DFT results

We ran DFT (r2SCAN) on Ti4TaNi5Sn5 (space group R3m) and found that its plasma frequency is 1.82 eV, its r.m.s. Fermi speed is 2.72 ×10⁵ m/s, its ρ_0λ product is 40.9 ×10⁻¹⁶ Ω m², its ω_p,min is 1.29 eV, its maximum plasma frequency is 2.03 eV and its resistivity scaling figure of merit ρλ for the best axis is 33.0 ×10⁻¹⁶ Ω m².